First-principles data

A surface O atom (bonded to O and 5 La; 3.4 Å below the adsorbate-free surface's top heavy atom) beside reacted Cl2 (split into 2 × Cl (on La)) on hydroxylated (0001) slab of hexagonal La2O3 (OH coverage: 10.0 nm⁻²) (surface coverage 0.83 nm⁻²) was studied in r2SCAN ΔSCF on r2SCAN+rVV10 geometries (remark: its lab check passed, but had no case like this; one of several forms of this termination; the surface is metastable, as it has a lower form; the substrate's O line converged slowly; other products may be lower; a little less sure, as it converged slowly), where its O 1s relative binding energy (substrate line set to zero) equals 2.86 eV and its O 1s final-state shift vs. the substrate line equals 0.36 eV.

An O atom (bonded to 3 Ga at 1.82 to 2.00 Å) in amorphous Ga-Zn-O with Ga:Zn = 2:1 (defect-free, melt-quenched sample 8) was studied in HSE06 on r2SCAN geometries (remark: such values missed their lab check; a learned potential made the glass; the sign means little, as η is near 1), where its electric quadrupole coupling constant C_Q of the O-17 nucleus equals 4.92 MHz.

Within r2SCAN ΔSCF, Sn on In's site next to Zn on In's site in bixbyite In2O3 (Ia-3) (charge 0, on the In site with 6 O at 2.13 to 2.23 Å and the In site with 6 O at 2.18 Å, atom: Zn with 6 O at 2.05 to 2.41 Å, part of the defect) (remark: such values missed their lab check, which had only other elements) is found to have a Zn 2p core-level shift with respect to Zn_In in the -1 charge state of 0.51 eV, an initial-state component of the Zn 2p XPS chemical shift, referenced to zinc substituting for indium in the -1 charge state of 0.54 eV and a Zn 2p XPS shift due to final-state effects (referenced to zinc substituting for indium in the -1 charge state) of -0.03 eV.

Within HSE06, V_{P}–H_{i} in 3C-GaP (charge +1, spin 1/2, about Cs symmetry, nucleus: Ga with 4 P at 2.36 Å, 3.86 Å from the atom with the most spin) (remark: this charge is never the stable one) is found to have a Voronoi spin population of the atom of 0.021 electrons, a s-projected spin magnetization within the atom's PAW sphere of 0.006 electrons, a p-orbital spin population in the atom's PAW sphere of 0.010 electrons and an atomic d spin population ρd (PAW sphere) of 0.004 electrons.

Within G0W0@ωB97X-D3(BJ)//ωB97X-D3(BJ), gaseous ReO2Cl3 (name: trichlorodioxorhenium) (remark: not checked against measurements) is found to have a BE of occupied level 13 (levels counted from the highest, degeneracies grouped) of 16.7 eV, a BE of occupied level 14 (levels counted from the highest, degeneracies grouped) of 17.0 eV, a BE of occupied level 15 (levels counted from the highest, degeneracies grouped) of 25.3 eV, a BE of occupied level 16 (levels counted from the highest, degeneracies grouped) of 26.0 eV and a BE of occupied level 17 (levels counted from the highest, degeneracies grouped) of 30.7 eV.

Within optB88-vdW//rev-vdW-DF2, SiH3CH3* dissociation to CH3* and SiH3* on the Si-terminated Mo3Si(110) surface at a precoverage of 8.9 Cl nm⁻² (lateral cell area: 1.35 nm²) (remark: not checked against measurements; the layer rearranges into a higher form than its reference, and a lower one may exist) is found to have a ΔEr (each adsorbed species calculated separately) of 1.80 eV.

Within RPBE on r2SCAN+rVV10 geometries, a shorted FeCAP made of (001)-oriented Pca21 Hf0.5Zr0.5O2 and (111)-oriented, titanium-terminated TiN electrodes (8 cation layers thick, ordered alloy, rock-salt TiN strained to match the film, abrupt interfaces, single domain, polarization referenced to cubic fluorite, 1/2 extra H per outermost cation at the top interface, polarization pointing away from that interface) (remark: not checked against measurements; the film became distorted at an interface; the reference film became distorted at an interface) is found to have a top-contact Schottky barrier for electrons minus that of the stoichiometric contact of 0.07 eV.

F on P's site in GaAl3P4 (P-43m) (an ordered alloy) was studied in HSE06, where its most positive stable charge equals 2 e and its lower limit of the stable charge states equals 0.00 e.

Within PBE0-D3(BJ) on r2SCAN+rVV10 geometries, the reaction Si-C + CH3OH → Si-OCH3 + H-C of one molecule with one Si-C bond in hydrogenated amorphous SiC with 42 atomic percent hydrogen (simulated as Si40C44H60) (at one 1.88 Å bond picked as typical, with the attacked Si bonded to 3 C and 1 Si, and the leaving C to 2 H and 2 Si at angles of 101°, 113° and 116° to the bond) (remark: barely checked against measurements; the glass is a bond-switching model; probably about 0.2 eV too low, to judge by coupled cluster on molecules) is found to have a transition-state energy relative to the gas-phase molecule and pristine glass of 2.90 eV and an energy barrier relative to the most stable pre-reaction complex at the bond of 2.96 eV.

Within LC-ωPBE-D3(BJ)/SMD//B3LYP-D4 with no outer waters, the aqueous conversion of [Zr(C4H3O6)(OH)2(H2O)2]⁻ (distorted pentagonal bipyramidal, singlet, ligand bound by 1 alcohol O, 1 alcohol OH and 1 carboxyl O, protonated at coordinated alcohol O) to [Zr(C4H4O6)(OH)3(H2O)2]⁻ (octahedral, singlet, ligand bound by 1 carboxyl O, protonated at alcohol O ×2) (balanced by liquid water; ligand, in any protonation state: L-tartrate) (remark: not checked against measurements) is found to have a ΔG°(25 °C) of 4.7 kJ/mol.

W on Hf's site next to interstitial H in HfZrO4 (Pc) (polar orthorhombic phase, Hf and Zr in alternate (001) planes, charge +1, spin 1, about C1 symmetry, nucleus: O with 1 W at 2.07 Å, 2 Zr at 2.14 to 2.26 Å and 1 Hf at 2.24 Å, 2.07 Å from the atom with the most spin) was studied in r2SCAN on HSE06 geometries (remark: in a test radical the isotropic part was over 25% off the all-electron value), where its isotropic ¹⁷O hyperfine constant A_iso equals -3.18 MHz and its axial component of the ¹⁷O hyperfine tensor, (A∥ − A_iso)/2 equals 2.55 MHz.

MgZnO2 (Pmc2₁) with Al replacing 3.12% of the Mg atoms, a dopant density of 6.6×10²⁰ cm⁻³ (ordered alloy, neutral dopants in a periodic supercell, undoped r2SCAN lattice parameters, without SOC) was studied in r2SCAN (remark: not checked against measurements), where its rigid-band Fermi level above the CBM of the pristine host at the same electron density equals 0.752 eV and its Fermi-level DOS of the undoped crystal in the rigid-band approximation (RBA) at the same electron density n equals 1.6e+21 per eV per cm³.

Within r2SCAN with HSE06 band edges, Pb on Al's site in InAlP2 (P-4m2) (in the growth that favours it most, with chemical potentials relative to the elements of -0.04 eV for Pb and -1.44 eV for Al) (remark: not checked against measurements) is found to have an E_form at the VBM (q = +1) of -0.20 eV, an E_form at the VBM (q = 0) of 1.18 eV, an E_form at the VBM (q = -1) of 2.99 eV and a formation energy with the Fermi level at midgap of 0.93 eV.

Within r2SCAN+rVV10, a metal-ferroelectric-metal stack of (001)-oriented Pca2_1 Hf0.5Zr0.5O2 and Si-terminated CoSi2(001) at zero bias (8 cation planes thick, ordered alloy, fluorite-type CoSi2 strained to fit the film, abrupt single-domain model, polarization counted from cubic fluorite, with 1 O added for each outermost cation at its top interface, polarized toward the top interface, at the interface that the polarization points toward) (remark: not checked against measurements; the electrode is strained by up to 5.1%; an electrode reconstructed) is found to have a density of atomic contacts across the interface between film-side O and electrode-side Si of 15.1 per nm², a shortest O(film)–Si(electrode) distance of 1.70 angstrom, an interatomic distance averaged over O(film)···Si(electrode) contacts of 1.72 angstrom, a density of atomic contacts across the interface between film-side Hf and electrode-side Si of 15.1 per nm², a shortest Hf(film)–Si(electrode) distance of 3.30 angstrom and an interatomic distance averaged over Hf(film)···Si(electrode) contacts of 3.32 angstrom.

Zn_{Si}–Cr_{i} in Si-I (total spin moment of 4 μB in the 0 charge state and 5 μB in the -1 charge state) was studied in HSE06 (remark: such energies were too low in their lab check), where its classical (Franck-Condon) emission energy for radiative electron capture at charge 0 equals 0.17 eV, its vertical optical transition energy for electron ionization at q = -1 equals 0.35 eV, its vertical transition energy for radiative hole capture, initial charge state -1 equals 0.79 eV and its vertical valence-band-to-defect transition energy, initial charge 0 equals 0.97 eV.

Be migration by the vacancy mechanism in NbC (Fm-3m) (on C's site, paired with a vacancy of C) was studied in PBEsol on r2SCAN geometries (remark: the same calculation in r2SCAN missed its lab check; the ideal crystal is unstable in this method; sensitive to the numerical settings), where its Ea for diffusion at constant cv equals 2.50 eV.

Within DD-PBE0 + transition-state theory with r2SCAN prefactors, oxygen vacancy in amorphous In–Ga–Zn–O (In:Ga:Zn = 1:3:6) (154-atom supercell, sample 8) (remark: a learned potential made the glass; not checked against measurements) is found to have a log10 of the effective defect diffusivity in cm²/s at 100 °C, Fermi level at the conduction band minimum, including trapping at charge 0 of -28.4.

gaseous VPhCl3 (name: trichloro(phenyl)vanadium) was studied in ωB97M-V//ωB97X-D3(BJ) (remark: not checked against measurements), where its vertical ionization potential equals 8.79 eV, its AIE equals 8.55 eV, its electron affinity at the fixed neutral geometry equals 3.22 eV, its electron affinity (adiabatic) equals 3.71 eV and its anion VDE equals 4.09 eV.

gaseous LaCl2(NHtBu) (name: (tert-butylamido)dichlorolanthanum) was studied in binary-encounter-Bethe (BEB) theory on Hartree-Fock orbitals with an ωB97M-V threshold (remark: not checked against measurements), where its σ_max (total electron-impact ionization) equals 23.9 Å² and its energy of the electron-impact ionisation cross-section maximum equals 73 eV.

An N atom (in N2, which has no bond to the surface; bonded to N; accepting an H bond from O; one of 2 alike) of reacted N2O (split into N2 (with no bond to the surface) and O (on Si)) on Si0.5Ge0.5(100) with Si–OH and Ge–H on every dimer, alternating sides along the dimer row (surface coverage 0.82 nm⁻²) was studied in r2SCAN+rVV10 (remark: one random arrangement of the alloy; other products may be lower), where its bond length d(N-N) equals 1.09 angstrom, its H···A contact length of the accepted hydrogen bond (D = O) equals 2.19 angstrom and its height above the topmost non-hydrogen atom of the adsorbate-free surface equals 1.1 angstrom.

The In PKA in cubic InP (F-43m) (individual trajectory, 144-atom cell, T = 0 K, struck atom bound to 4 P atoms and given 10.9 eV of kinetic energy, directed about 3° from [-1-1-1] and 68° from the direction of a bonding partner, P atom 4.4 Å forward along the recoil axis at a lateral offset of 2.2 Å) was studied in r2SCAN (remark: not checked against measurements), where its stored energy of the relaxed damage equals 5.48 eV.

The band of the antisymmetric B-H stretch of BH2 bonded to two Si (one mode per cell) at the reacting site after the step B2H6(g) → BH3* + BH3(g) (at the two atoms of one dimer (bare Si and bare Si)) on otherwise H-covered Si0.25Ge0.75(001)-2×1 (2.5 nm² cell) was studied in rev-vdW-DF2 (remark: the product may have lower forms), where its vibrational frequency in the harmonic approximation equals 2540 1/cm.

Within DD-PBE0 on HSE06 geometries, Al on Sn's site next to In on Sn's site in rutile SnO2 (P42/mnm) (charge -1, spin 1/2, about Cs symmetry, nucleus: In with 6 O at 2.11 to 2.31 Å, part of the defect, 2.31 Å from the atom with the most spin) (remark: the isotropic part lacks core polarization) is found to have a Fermi contact hyperfine parameter a of ¹¹⁵In of -49.6 MHz and an axial hyperfine parameter b for indium-115 (with A∥ = a + 2b) of -2.03 MHz.

Within HSE06 on r2SCAN+rVV10 geometries, a stack of two α-In2Se3-type In2S3 quintuple layers in the AbBcA BaCcB configuration with their tetrahedrally coordinated sides at the outer surfaces (in-plane lattice strained -4% along both axes, site letters run upward, cations lowercase and anions uppercase) (remark: not checked against measurements; a layer's own planes slip at some shifts, so it may keep its form only by symmetry) is found to have a Γ-point valence band edge referenced to the upper vacuum level of -5.678 eV, a contribution of layer 1 from the bottom to the valence band maximum of 50 %, a contribution of layer 2 from the bottom to the valence band maximum of 50 %, a conduction band minimum at Γ relative to the top vacuum level of -3.731 eV, a fraction of the CBM probability density in layer 1 from the bottom of 50 % and a fraction of the CBM probability density in layer 2 from the bottom of 50 %.